Relaxed structures from a DFT study of one H2 molecule in silicon-rich hydrogenated amorphous silicon nitride (SiN:H) with 13% H (modelled as Si52N56H16)

They can include metastable forms, forms that only their symmetry keeps from distorting, and reference structures, such as a clean host or a free molecule. Many lattices were held, and may come from another functional. Learned potentials proposed many of the starting structures, and made any amorphous part.

A cell of the film with one added H2 (18 H, 56 N and 52 Si atoms), relaxed in r2SCAN+rVV10:
126
Lattice="11.4863 -0.1544 0.0192 -0.1547 11.3908 0.1011 0.0189 0.1016 11.1727" pbc="T T T"
N 4.77 5.581 0.237
Si 7.392 6.892 0.187
Si 5.039 3.829 0.447
Si 2.107 3.221 0.56
H 7.682 5.545 0.706
N 8.939 10.446 0.776
Si 0.85 10.031 0.91
N 1.522 1.624 0.95
N -0.059 6.673 1.039
H 4.213 10.291 1.012
Si 4.739 7.137 1.089
Si 9.418 8.881 1.263
N 6.374 7.589 1.428
N 7.894 1.477 1.482
Si 10.422 5.206 1.717
N 11.079 9.001 1.691
Si 7.982 11.213 1.996
N 4.763 3.428 2.107
N 2.029 3.931 2.091
Si 4.868 10.767 2.247
Si 0.358 7.75 2.328
N 6.541 10.286 2.272
N 1.771 10.641 2.295
H 7.517 3.812 2.419
Si 1.798 0.931 2.596
H 8.228 5.391 2.582
Si 4.832 1.731 2.734
N 8.65 8.419 2.725
Si 6.94 8.643 2.701
N 9.162 5.699 2.84
N 2.003 7.992 2.758
Si 7.766 2.437 2.885
Si 0.513 4.161 2.898
Si 3.502 4.452 2.857
Si 3.396 6.873 2.887
H 8.75 11.202 3.252
N 3.254 1.414 3.536
Si 2.309 9.572 3.524
N 4.054 9.853 3.576
N 6.316 1.869 3.657
Si 9.334 7.165 3.735
N 11.055 7.191 3.791
N 0.53 1.02 3.887
N 9.165 2.326 3.892
Si 10.936 2.287 4.052
N 1.138 4.934 4.344
N 6.416 8.408 4.322
N 4.036 7.239 4.447
Si 4.797 8.788 4.696
H 8.951 2.841 4.753
H 6.651 5.842 4.775
Si 2.641 4.064 4.929
Si 0.411 6.383 4.907
N 1.406 9.871 5.068
Si 0.889 0.051 5.333
Si 3.174 1.821 5.264
Si 6.362 2.07 5.337
N 8.696 7.339 5.347
Si 6.997 7.149 5.398
N 10.981 2.8 5.734
H 6.869 3.432 5.665
N 1.634 7.247 5.694
H 7.326 1.082 5.876
N 4.788 1.717 5.924
Si 3.284 6.685 5.879
N 10.693 5.84 6.091
N 3.179 5.006 6.234
N 2.147 0.843 6.294
Si 1.143 8.698 6.395
N 4.64 9.151 6.389
N 10.976 -0.079 6.453
Si 11.247 4.31 6.667
Si 9.828 7.236 6.67
H 5.062 10.027 6.698
Si 10.793 1.582 6.924
N 10.916 8.573 6.855
N 6.41 7.139 7.06
Si 4.739 7.666 7.311
Si 1.907 5.103 7.427
Si 4.993 1.413 7.619
H 10.384 4.162 7.841
H 8.434 4.325 7.818
Si 10.783 10.036 7.839
H 7.589 11.341 7.751
Si 2.037 1.287 8.014
N 9.507 1.884 8.045
N 1.925 8.698 8.005
H 4.975 11.357 7.98
N 0.538 2.124 8.08
N 6.473 2.179 8.158
N 7.603 4.74 8.232
N 9.015 7.217 8.224
N 3.575 2.064 8.303
Si 7.457 6.471 8.306
Si 7.93 1.221 8.365
Si 2.329 7.071 8.597
N 2.151 4.216 8.872
N 4.962 4.532 8.915
N 4.08 7.234 8.904
Si 6.458 3.709 8.985
Si 1.266 9.897 9.11
Si 3.61 3.49 9.23
N 9.593 9.926 9.19
Si 10.788 2.229 9.261
N 1.907 0.16 9.387
Si 9.654 8.142 9.607
Si 5.042 6.09 9.749
N 6.65 6.765 9.795
N 1.26 6.432 9.885
N 10.996 3.743 10.03
N 8.11 0.959 10.056
Si 1.089 4.676 10.137
H 8.999 5.264 10.244
H 5.507 0.441 10.386
H 4.781 0.617 10.428
N 10.811 0.929 10.38
Si 9.294 11.225 10.419
Si 0.246 7.574 10.637
N 6.513 3.332 10.75
N 1.187 9.083 10.687
Si 0.934 0.643 10.857
N 3.656 3.197 10.918
Si 9.593 4.146 11.011
Si 7.915 2.344 11.13
N 8.815 7.962 11.123
H 4.168 8.144 11.246

A cell of the film with one added H2 (18 H, 56 N and 52 Si atoms), relaxed in r2SCAN+rVV10:
126
Lattice="11.4863 -0.1544 0.0192 -0.1547 11.3908 0.1011 0.0189 0.1016 11.1727" pbc="T T T"
H 4.139 8.074 0.079
N 4.768 5.617 0.239
Si 7.39 6.938 0.184
Si 5.038 3.865 0.449
Si 2.112 3.254 0.563
H 7.678 5.591 0.703
N 8.948 10.492 0.783
Si 0.847 10.067 0.907
H 4.233 10.357 0.944
N 1.526 1.659 0.954
N -0.056 6.706 1.033
Si 4.737 7.172 1.092
Si 9.419 8.922 1.264
N 6.371 7.634 1.424
N 7.901 1.536 1.507
Si 10.428 5.242 1.722
N 11.081 9.033 1.691
Si 7.982 11.26 1.993
N 4.764 3.46 2.112
N 2.031 3.956 2.1
Si 4.861 10.806 2.209
Si 0.361 7.78 2.324
N 6.537 10.332 2.256
N 1.769 10.675 2.29
H 7.466 3.849 2.509
Si 1.791 0.963 2.602
H 8.225 5.442 2.564
Si 4.81 1.768 2.72
N 8.649 8.456 2.723
Si 6.939 8.69 2.696
N 9.159 5.736 2.836
N 2.005 8.023 2.755
Si 7.741 2.47 2.937
Si 0.514 4.191 2.909
Si 3.5 4.482 2.87
Si 3.398 6.904 2.891
H 8.734 11.224 3.259
N 3.253 1.432 3.548
Si 2.305 9.604 3.517
N 4.053 9.884 3.548
N 6.282 1.876 3.68
Si 9.338 7.201 3.733
N 11.061 7.209 3.786
N 0.519 1.054 3.885
N 9.146 2.321 3.926
Si 10.918 2.321 4.058
N 6.416 8.463 4.316
N 1.151 4.939 4.365
N 4.042 7.274 4.447
H 6.691 5.921 4.717
Si 4.797 8.831 4.688
H 8.901 2.691 4.849
Si 2.683 4.062 4.949
Si 0.417 6.402 4.907
N 1.4 9.905 5.059
Si 6.332 1.12 5.189
Si 0.871 0.083 5.329
Si 3.224 1.778 5.298
N 8.707 7.394 5.345
H 6.438 11.05 5.258
Si 7.008 7.205 5.385
H 6.111 4.014 5.599
N 10.976 2.831 5.741
N 1.635 7.279 5.69
H 7.457 1.719 5.938
Si 3.283 6.716 5.877
N 4.821 1.444 5.955
H 5.56 4.229 6.054
N 10.692 5.874 6.09
N 3.177 5.038 6.245
N 2.116 0.867 6.3
Si 1.145 8.733 6.39
N 4.622 9.181 6.384
N 10.958 -0.043 6.453
Si 11.243 4.344 6.67
Si 9.832 7.276 6.668
H 5.01 10.065 6.706
Si 10.79 1.617 6.933
N 10.921 8.61 6.857
N 6.409 7.168 7.045
Si 4.737 7.696 7.304
Si 1.901 5.14 7.433
H 7.725 0.032 7.619
Si 5.018 1.411 7.678
H 10.381 4.2 7.845
H 8.446 4.366 7.843
Si 10.782 10.074 7.839
Si 2.034 1.327 8.01
N 1.925 8.737 8.001
N 9.509 1.926 8.061
N 0.537 2.163 8.085
N 6.466 2.227 8.206
N 7.609 4.782 8.248
N 9.014 7.261 8.221
H 5.008 11.391 8.223
N 3.578 2.125 8.255
Si 7.456 6.512 8.303
Si 7.925 1.28 8.381
Si 2.33 7.111 8.595
N 2.152 4.255 8.878
N 4.965 4.576 8.92
N 4.08 7.274 8.902
Si 6.461 3.755 9.003
Si 1.269 9.94 9.106
Si 3.615 3.529 9.224
N 9.593 9.968 9.191
Si 10.792 2.271 9.269
N 1.915 0.203 9.386
Si 9.652 8.184 9.605
Si 5.04 6.134 9.752
N 6.647 6.812 9.791
N 1.263 6.472 9.885
N 11.002 3.785 10.038
N 8.11 0.998 10.07
Si 1.095 4.717 10.144
H 9.011 5.311 10.258
N 10.817 0.97 10.386
Si 9.299 11.267 10.422
Si 0.245 7.612 10.634
N 1.186 9.123 10.682
N 6.519 3.381 10.771
Si 0.94 0.681 10.857
N 3.662 3.224 10.913
Si 9.598 4.185 11.018
Si 7.917 2.387 11.146
N 8.813 8.009 11.121

A cell of the film with one added H2 (18 H, 56 N and 52 Si atoms), relaxed in r2SCAN+rVV10:
126
Lattice="11.4863 -0.1544 0.0192 -0.1547 11.3908 0.1011 0.0189 0.1016 11.1727" pbc="T T T"
Si 7.273 6.988 0.116
N 4.744 5.59 0.217
Si 5.033 3.837 0.448
Si 2.106 3.221 0.574
H 7.492 5.622 0.645
H 9.436 6.392 0.761
N 8.954 10.466 0.794
Si 0.828 10.03 0.906
N 1.508 1.626 0.952
H 4.265 10.356 0.961
N -0.02 6.634 1.074
Si 4.661 7.149 1.067
H 8.937 6.067 1.223
Si 9.389 8.88 1.241
N 6.279 7.674 1.37
N 7.875 1.468 1.496
N 11.054 8.974 1.662
Si 10.448 5.149 1.781
Si 7.992 11.214 2.015
N 4.779 3.437 2.113
N 2.055 3.895 2.121
Si 4.889 10.783 2.237
Si 0.352 7.747 2.34
N 6.559 10.291 2.293
N 1.749 10.641 2.292
H 7.516 3.806 2.419
Si 1.793 0.935 2.597
Si 4.836 1.737 2.744
N 8.625 8.293 2.668
Si 6.92 8.627 2.68
N 1.994 8.001 2.764
Si 7.76 2.427 2.898
Si 0.545 4.149 2.924
Si 3.518 4.449 2.874
Si 3.374 6.867 2.89
H 8.389 5.056 3.004
N 9.291 5.519 3.117
H 8.771 11.183 3.266
N 3.257 1.408 3.541
Si 2.304 9.578 3.518
N 4.054 9.852 3.546
N 6.311 1.881 3.68
Si 9.344 7.113 3.772
N 11.062 7.232 3.816
N 0.529 1.024 3.889
N 9.162 2.31 3.896
Si 10.934 2.291 4.058
N 6.407 8.397 4.301
N 1.155 4.936 4.366
N 4.031 7.238 4.441
H 6.671 5.837 4.747
Si 4.792 8.79 4.678
H 8.95 2.821 4.761
Si 2.657 4.065 4.949
Si 0.41 6.389 4.913
N 1.408 9.88 5.066
Si 0.886 0.057 5.332
Si 3.178 1.813 5.273
Si 6.354 2.092 5.36
Si 6.989 7.147 5.381
N 8.685 7.359 5.359
N 10.966 2.808 5.739
H 6.816 3.471 5.684
N 1.633 7.256 5.695
H 7.355 1.137 5.89
N 4.79 1.687 5.942
Si 3.276 6.69 5.874
N 10.696 5.856 6.106
N 2.141 0.844 6.3
N 3.18 5.013 6.255
N 10.968 -0.069 6.444
Si 1.136 8.708 6.39
N 4.636 9.163 6.37
Si 11.236 4.318 6.672
Si 9.82 7.249 6.673
H 5.059 10.039 6.677
Si 10.78 1.587 6.924
N 10.909 8.585 6.854
N 6.383 7.13 7.029
Si 4.718 7.677 7.297
Si 1.894 5.104 7.437
Si 4.984 1.408 7.643
H 7.57 11.345 7.743
H 10.371 4.167 7.846
Si 10.781 10.052 7.83
H 8.454 4.353 7.883
Si 2.025 1.287 8.019
N 1.912 8.707 8
H 4.965 11.357 8.048
N 9.495 1.881 8.051
N 0.527 2.125 8.079
N 6.463 2.183 8.17
N 8.99 7.234 8.215
N 3.562 2.064 8.311
N 7.596 4.756 8.256
Si 7.428 6.487 8.283
Si 7.917 1.216 8.37
Si 2.293 7.077 8.591
N 2.143 4.224 8.888
N 4.951 4.525 8.913
N 4.041 7.233 8.884
Si 6.452 3.713 8.995
Si 1.254 9.903 9.107
Si 3.599 3.486 9.24
N 9.59 9.953 9.172
Si 10.779 2.228 9.26
N 1.892 0.163 9.392
Si 9.616 8.177 9.585
Si 5 6.09 9.724
N 6.578 6.821 9.732
N 1.226 6.439 9.882
N 10.991 3.736 10.037
N 8.086 0.94 10.059
Si 1.078 4.683 10.152
N 10.798 0.935 10.384
H 8.966 5.208 10.362
Si 9.285 11.229 10.42
Si 0.227 7.576 10.66
N 1.173 9.084 10.683
N 6.507 3.328 10.758
Si 0.92 0.646 10.86
N 3.652 3.192 10.927
N 8.691 8.08 11.04
Si 7.9 2.322 11.136
Si 9.608 4.068 11.068
H 4.031 8.126 11.235

A cell of the film with one added H2 (18 H, 56 N and 52 Si atoms), relaxed in r2SCAN+rVV10:
126
Lattice="11.2671 -0.0066 -0.0688 -0.0067 11.2445 -0.048 -0.0685 -0.0476 11.0235" pbc="T T T"
H 11.208 4.315 0.213
Si 9.151 6.745 0.157
H 5.372 8.697 0.262
H 9.605 1.245 0.545
Si 2.037 0.142 0.564
H 0.586 0.395 0.577
N 2.828 1.643 0.594
N 4.842 5.906 0.597
Si 2.32 7.41 0.616
Si 3.49 4.779 0.746
N 7.722 5.977 0.747
Si 0.167 8.425 0.801
Si 8.188 1.156 0.927
H 10.225 10.807 1.156
N 7.529 2.688 1.365
N 2.24 5.819 1.374
N 5.086 0.757 1.496
N 10.061 7.551 1.469
N 3.552 8.188 1.725
N 4.092 3.596 1.92
Si 3.81 1.877 2.004
Si 4.742 6.98 1.962
N 2.333 10.556 2.006
H 0.053 3.861 2.13
N 10.437 10.803 2.157
N 7.766 0.184 2.274
Si 7.277 5.971 2.409
N 6.299 7.407 2.418
Si 0.687 9.974 2.352
Si 6.107 0.271 2.753
Si 3.577 9.559 2.811
Si 7.317 2.958 3.095
N 6.541 4.533 3.059
Si 2.448 5.921 3.093
N 5.4 9.98 3.139
Si 9.015 10.686 3.082
Si 9.427 7.68 3.199
Si 4.844 4.442 3.29
N 4.162 6.012 3.289
N 8.35 9.08 3.337
N 8.621 6.165 3.37
Si 6.609 8.71 3.474
Si 0.416 3.854 3.554
H 0.68 9.27 3.618
N 3.325 1.486 3.71
N 6.143 1.751 3.741
N 2.007 4.426 3.785
H 1.146 11.199 3.935
N 1.647 7.09 4.043
N 8.793 3.156 4.103
N 0.246 2.286 4.23
Si 1.675 1.247 4.403
N 10.804 5.016 4.382
Si 9.093 4.891 4.459
N 9.384 0.325 4.568
Si 4.757 2.006 4.747
N 10.373 7.7 4.673
N 4.482 3.713 4.812
Si 2.333 8.528 4.827
Si 9.939 1.929 4.913
Si 0.28 6.477 4.947
H 5.686 7.272 5.015
N 6.332 8.06 5.009
Si 2.863 4.233 5.287
H 8.518 5.2 5.784
N 1.055 9.427 5.768
Si 9.005 10.531 5.854
Si 10.587 8.846 5.972
N 7.233 10.47 6.043
N 1.809 1.071 6.109
N 3.34 7.803 6.119
H 7.646 1.736 6.249
N 5.091 1.334 6.344
H 5.727 5.211 6.316
Si 6.407 8.983 6.433
H 6.138 5.777 6.581
Si 2.651 6.249 6.59
N 0.887 6.462 6.55
H 10.381 4.502 6.718
Si 6.709 0.74 6.816
N 10.229 1.934 6.784
Si 2.132 2.666 6.77
Si 1.654 10.732 6.755
H 8.043 7.423 6.975
Si 4.153 8.88 7.221
N 3.193 10.318 7.447
Si 10.187 0.272 7.543
Si 4.216 2.272 7.536
N 7.399 8.042 7.469
Si 10.692 3.408 7.632
N 10.323 8.193 7.657
H 7.456 3.439 7.912
N 1.164 3.41 8.017
N 0.47 10.857 8.029
H 5.066 3.362 8.067
Si 0.367 7.09 8.079
N 2.924 5.882 8.282
H 5.821 5.909 8.603
N 1.546 8.195 8.665
N 4.268 8.232 8.839
N 9.15 10.729 8.772
N 3.368 1.478 8.863
Si 7.834 0.605 9.035
Si 1.848 4.705 8.991
Si 3.445 11.029 8.992
Si 8.209 2.937 9.105
N 9.787 3.695 9.101
Si 7.141 7.75 9.11
Si 9.631 9.04 9.132
N 0.421 5.735 9.261
N 6.513 6.154 9.312
Si 2.899 7.342 9.319
Si 0.964 9.693 9.278
N 4.941 10.708 9.745
Si 5.409 9.035 9.869
N 8.624 7.901 9.965
Si 10.426 4.976 10.148
N 2.247 10.464 10.098
Si 3.511 2.422 10.283
N 2.861 4.02 10.282
N 10.942 9.224 10.256
N 5.245 2.309 10.457
N 7.228 0.386 10.664
Si 6.272 5.451 10.839
Si 5.553 0.653 10.874
Si 6.664 3.241 10.901

A cell of the film with one added H2 (18 H, 56 N and 52 Si atoms), relaxed in r2SCAN+rVV10:
126
Lattice="11.2671 -0.0066 -0.0688 -0.0067 11.2445 -0.048 -0.0685 -0.0476 11.0235" pbc="T T T"
H 11.171 4.291 0.183
Si 9.152 6.755 0.155
H 5.383 8.698 0.262
Si 2.064 0.116 0.589
H 9.606 1.235 0.558
N 2.825 1.634 0.605
N 4.842 5.902 0.591
Si 2.323 7.408 0.618
H 0.613 0.31 0.666
Si 3.49 4.776 0.746
N 7.722 5.979 0.736
Si 0.172 8.431 0.801
Si 8.186 1.152 0.931
H 10.22 10.79 1.165
N 7.53 2.686 1.361
N 2.241 5.817 1.374
N 5.089 0.754 1.501
N 10.063 7.559 1.467
N 3.559 8.182 1.724
N 4.096 3.595 1.921
Si 3.813 1.876 2.011
Si 4.747 6.975 1.956
N 2.365 10.545 2.031
H 0.067 3.859 2.124
N 10.435 10.791 2.165
N 7.766 0.18 2.276
Si 7.281 5.97 2.4
N 6.303 7.404 2.413
Si 0.7 9.981 2.351
Si 6.108 0.268 2.759
Si 3.593 9.543 2.826
Si 7.32 2.958 3.093
N 6.546 4.534 3.051
Si 2.453 5.92 3.092
N 5.406 9.974 3.148
Si 9.013 10.682 3.088
Si 9.43 7.682 3.197
Si 4.851 4.444 3.291
N 4.166 6.011 3.286
N 8.349 9.076 3.344
N 8.626 6.165 3.359
Si 6.611 8.7 3.479
Si 0.421 3.855 3.552
H 0.689 9.266 3.612
N 3.33 1.494 3.718
N 6.146 1.751 3.743
N 2.013 4.426 3.787
H 1.149 11.205 3.93
N 1.652 7.088 4.043
N 8.796 3.156 4.098
N 0.248 2.288 4.231
Si 1.679 1.252 4.405
N 10.805 5.02 4.372
Si 9.093 4.893 4.45
N 9.381 0.326 4.57
N 10.376 7.7 4.671
Si 4.763 2.015 4.754
N 4.497 3.724 4.82
Si 2.341 8.523 4.828
Si 9.94 1.93 4.91
Si 0.283 6.478 4.944
H 5.674 7.263 5.017
N 6.329 8.044 5.011
Si 2.873 4.236 5.287
H 8.502 5.203 5.77
N 1.062 9.425 5.765
Si 9.005 10.531 5.856
Si 10.591 8.847 5.97
N 7.232 10.465 6.045
N 1.81 1.072 6.11
N 3.344 7.798 6.123
H 7.648 1.729 6.246
N 5.093 1.341 6.351
Si 6.407 8.976 6.432
N 0.886 6.463 6.55
Si 2.649 6.246 6.593
H 10.388 4.501 6.666
Si 6.71 0.738 6.818
N 10.228 1.938 6.782
Si 2.131 2.671 6.766
Si 1.657 10.73 6.752
H 8.019 7.393 6.965
Si 4.154 8.878 7.224
N 3.195 10.318 7.448
Si 10.189 0.274 7.542
Si 4.21 2.276 7.542
N 7.401 8.035 7.463
Si 10.681 3.428 7.607
N 10.326 8.196 7.656
H 7.41 3.417 7.904
N 1.156 3.43 7.999
N 0.473 10.852 8.022
H 5.053 3.369 8.077
Si 0.369 7.095 8.078
N 2.925 5.881 8.285
H 5.825 5.911 8.586
N 1.549 8.198 8.664
N 4.269 8.232 8.842
N 9.155 10.734 8.773
N 3.358 1.478 8.867
Si 7.839 0.61 9.035
N 9.745 3.758 9.049
Si 1.845 4.707 8.99
Si 3.445 11.029 8.993
Si 8.193 2.95 9.09
Si 7.143 7.749 9.104
Si 9.632 9.043 9.13
N 0.422 5.742 9.261
N 6.515 6.149 9.299
Si 2.899 7.343 9.322
Si 0.965 9.695 9.277
N 4.941 10.708 9.747
H 0.433 1.662 9.756
Si 5.413 9.036 9.868
N 8.622 7.908 9.962
Si 10.409 4.993 10.128
N 2.245 10.467 10.101
H -0.024 1.863 10.311
Si 3.503 2.417 10.29
N 2.852 4.014 10.284
N 10.943 9.227 10.256
N 5.239 2.307 10.461
N 7.23 0.39 10.662
Si 6.272 5.449 10.829
Si 5.553 0.652 10.877
Si 6.661 3.239 10.899

A cell of the film with one added H2 (18 H, 56 N and 52 Si atoms), relaxed in r2SCAN+rVV10:
126
Lattice="11.2671 -0.0066 -0.0688 -0.0067 11.2445 -0.048 -0.0685 -0.0476 11.0235" pbc="T T T"
Si 9.152 6.741 0.149
H 11.229 4.341 0.24
H 5.351 8.706 0.272
H 9.605 1.238 0.541
Si 2.038 0.147 0.567
H 0.587 0.403 0.585
N 2.832 1.647 0.597
N 4.841 5.905 0.603
Si 2.322 7.409 0.62
N 7.718 5.978 0.733
Si 3.491 4.779 0.752
Si 0.168 8.425 0.798
Si 8.188 1.151 0.926
H 10.226 10.804 1.153
N 7.53 2.686 1.359
N 2.242 5.819 1.379
N 5.087 0.757 1.501
N 10.064 7.548 1.461
N 3.551 8.187 1.73
N 4.095 3.598 1.925
Si 3.813 1.88 2.008
Si 4.743 6.98 1.966
N 2.335 10.558 2.008
H 0.059 3.863 2.138
N 10.438 10.8 2.154
N 7.767 0.183 2.276
Si 7.281 5.969 2.398
N 6.303 7.404 2.418
Si 0.689 9.972 2.35
Si 6.108 0.269 2.757
Si 3.578 9.559 2.814
Si 7.321 2.953 3.089
N 6.548 4.531 3.052
Si 2.451 5.922 3.098
N 5.402 9.976 3.143
Si 9.017 10.682 3.08
Si 9.431 7.675 3.192
Si 4.853 4.446 3.294
N 4.165 6.014 3.293
N 8.352 9.075 3.335
N 8.632 6.157 3.35
Si 6.611 8.704 3.478
Si 0.421 3.853 3.562
H 0.682 9.268 3.617
N 3.331 1.492 3.715
N 6.146 1.751 3.742
N 2.011 4.428 3.793
H 1.156 11.198 3.938
N 1.646 7.089 4.046
N 8.803 3.142 4.086
N 0.253 2.283 4.233
Si 1.683 1.248 4.407
Si 9.089 4.879 4.441
N 10.802 5.01 4.392
N 9.391 0.318 4.566
N 10.372 7.695 4.672
Si 4.764 2.014 4.75
N 4.497 3.723 4.821
Si 2.33 8.529 4.828
Si 9.945 1.922 4.909
Si 0.279 6.474 4.951
H 5.687 7.266 5.024
N 6.334 8.054 5.016
Si 2.875 4.238 5.291
H 8.464 5.172 5.74
N 1.053 9.429 5.768
Si 9.001 10.527 5.85
Si 10.585 8.845 5.97
N 7.226 10.479 6.024
N 1.817 1.073 6.111
N 3.338 7.806 6.122
N 5.097 1.337 6.345
H 7.651 1.746 6.255
Si 6.391 9.001 6.428
Si 2.649 6.251 6.591
N 0.885 6.462 6.554
H 10.377 4.472 6.739
Si 6.714 0.744 6.811
N 10.237 1.919 6.784
Si 2.147 2.667 6.77
Si 1.65 10.736 6.756
H 8.001 7.452 6.976
Si 4.146 8.889 7.223
Si 10.183 0.263 7.542
Si 4.228 2.277 7.539
N 7.383 8.087 7.481
N 3.186 10.323 7.451
Si 10.71 3.379 7.648
H 9.098 5.955 7.734
N 10.329 8.2 7.658
H 7.514 3.457 7.921
N 1.182 3.406 8.017
H 8.497 5.618 8.015
N 0.468 10.857 8.029
H 5.085 3.362 8.07
Si 0.37 7.092 8.083
N 2.93 5.885 8.284
H 5.751 5.967 8.617
N 1.547 8.196 8.669
N 4.265 8.242 8.841
N 9.149 10.727 8.773
N 3.372 1.486 8.863
Si 7.828 0.596 9.035
Si 1.856 4.705 8.991
Si 3.44 11.037 8.994
Si 8.236 2.918 9.119
N 9.839 3.626 9.144
Si 7.128 7.771 9.118
Si 9.628 9.038 9.131
N 0.423 5.729 9.258
N 6.474 6.177 9.307
Si 2.9 7.345 9.323
Si 0.962 9.696 9.278
N 4.934 10.716 9.749
Si 5.398 9.046 9.881
N 8.619 7.902 9.964
N 2.242 10.471 10.099
Si 10.44 4.96 10.156
Si 3.515 2.426 10.285
N 2.866 4.023 10.285
N 10.94 9.224 10.255
N 5.249 2.312 10.46
N 7.226 0.38 10.665
Si 6.264 5.456 10.83
Si 5.552 0.656 10.878
Si 6.67 3.244 10.897

A cell of the film with one added H2 (18 H, 56 N and 52 Si atoms), relaxed in r2SCAN+rVV10:
126
Lattice="11.2671 -0.0066 -0.0688 -0.0067 11.2445 -0.048 -0.0685 -0.0476 11.0235" pbc="T T T"
H 11.22 4.338 0.228
Si 9.159 6.772 0.167
H 5.479 8.706 0.241
H 9.632 1.287 0.549
Si 2.052 0.167 0.569
H 0.599 0.413 0.567
N 2.839 1.669 0.601
N 4.837 5.926 0.593
Si 2.312 7.419 0.618
N 7.726 6.008 0.75
Si 3.489 4.796 0.751
Si 0.173 8.45 0.823
Si 8.214 1.203 0.933
H 10.236 10.865 1.188
N 7.555 2.738 1.35
N 2.234 5.831 1.378
N 5.091 0.772 1.482
N 10.057 7.585 1.483
N 3.548 8.208 1.701
N 4.096 3.626 1.926
Si 3.831 1.905 2.011
Si 4.734 7.002 1.952
N 2.333 10.584 2.015
H 0.042 3.874 2.148
N 10.447 10.84 2.189
N 7.787 0.242 2.275
Si 7.28 6.014 2.41
N 6.291 7.436 2.405
Si 0.693 10.001 2.372
Si 6.113 0.305 2.749
Si 3.579 9.575 2.79
N 6.541 4.586 3.049
Si 7.31 3.018 3.068
Si 2.443 5.937 3.097
N 5.375 9.997 3.088
Si 9.015 10.717 3.1
Si 9.424 7.714 3.214
Si 4.847 4.473 3.298
N 4.156 6.042 3.286
N 8.337 9.114 3.348
N 8.618 6.201 3.382
Si 6.592 8.736 3.454
N 6.066 1.881 3.641
Si 0.408 3.87 3.572
H 0.689 9.297 3.637
N 3.323 1.523 3.72
N 2 4.445 3.797
H 1.153 11.22 3.948
N 1.646 7.108 4.048
N 8.78 3.178 4.107
N 0.237 2.301 4.25
H 7.097 0.357 4.404
Si 1.679 1.27 4.415
N 10.795 5.038 4.395
Si 9.083 4.916 4.464
H 6.79 10.935 4.525
N 9.361 0.33 4.616
Si 4.755 2.061 4.747
N 10.376 7.728 4.685
N 4.485 3.767 4.835
Si 2.346 8.544 4.828
Si 9.931 1.945 4.934
Si 0.279 6.5 4.955
H 5.584 7.383 4.988
N 6.303 8.109 4.995
Si 2.861 4.264 5.3
H 8.492 5.219 5.787
N 1.075 9.444 5.781
Si 9.043 10.528 5.929
Si 10.613 8.86 5.994
N 1.821 1.087 6.119
N 3.352 7.812 6.123
H 7.658 1.657 6.223
N 5.128 1.35 6.337
N 7.312 10.4 6.338
Si 6.439 8.919 6.487
Si 2.647 6.268 6.597
N 0.884 6.489 6.56
H 10.39 4.524 6.723
N 10.237 1.958 6.805
Si 2.147 2.681 6.78
Si 1.682 10.746 6.767
Si 6.723 0.736 6.914
H 7.907 7.139 6.907
Si 4.172 8.875 7.236
N 7.391 7.854 7.417
Si 4.236 2.281 7.534
N 3.224 10.326 7.451
Si 10.233 0.3 7.577
Si 10.705 3.436 7.643
N 10.343 8.225 7.68
H 7.493 3.438 7.889
N 1.175 3.428 8.026
H 5.082 3.375 8.063
Si 0.379 7.114 8.096
N 0.512 10.883 8.053
N 2.931 5.897 8.286
H 5.862 5.881 8.593
N 1.565 8.214 8.674
N 9.193 10.769 8.812
N 3.389 1.486 8.864
N 4.278 8.237 8.86
Si 1.86 4.722 8.999
Si 3.475 11.035 8.997
Si 7.887 0.65 9.076
Si 8.228 2.975 9.108
N 9.801 3.735 9.111
Si 7.177 7.713 9.078
Si 9.658 9.067 9.154
N 0.437 5.757 9.275
N 6.53 6.134 9.321
Si 2.908 7.351 9.334
Si 0.993 9.711 9.297
N 4.983 10.716 9.731
Si 5.458 9.04 9.839
N 8.638 7.921 9.962
N 2.283 10.475 10.115
Si 10.442 5.005 10.165
Si 3.523 2.437 10.284
N 2.871 4.034 10.284
N 10.966 9.246 10.275
N 5.258 2.325 10.453
N 7.253 0.419 10.679
Si 5.572 0.667 10.87
Si 6.669 3.264 10.894
Si 6.272 5.465 10.854
